With PBEsol, we obtain for CoIrMn2 (space group C2/m) (at 7.5 GPa) (remark: not the ground state; doubtful: a reported test of magnetic order or of stability may not show what is said of it) a net moment of 0.10 μB per atom.
With PBEsol, we obtain for zirconium germanate (ZrGeO4) (space group I4_1/a) a computed smallest direct gap of 3.805 eV.